Task: estimate the evGW0 from r²SCAN result for ordered Hf0.75Zr0.25O2 (P-1, No. 2).
Answer: least direct gap by evGW0 6.30 eV

Q: What does evGW0 from r²SCAN give for Na7Al2Sb5 (P2_1/m, No. 11)?
A: The least direct gap by evGW0 is 1.31 eV.

Task: estimate the evGW0 from r²SCAN result for ordered Cd0.5Zn0.5GeAs2 (I-4, No. 82).
Answer: least direct gap by evGW0 0.80 eV

Task: estimate the evGW0 from r²SCAN result for Rb2S3 (Cmc2_1, No. 36).
Answer: least direct gap by evGW0 3.74 eV